First-principles data

When LiIr [P6_3/mmc] is calculated with r2SCAN+rVV10, the ρ_calc is 12.58 g/cm^3, the cohesive energy is 4.81 eV atom⁻¹ and the total DOS at the Fermi energy is 0.53 per eV per atom.
When BiRhTe [P2_1/c] is calculated with r2SCAN+rVV10, the total magnetic moment per atom is 0.00 μB/atom.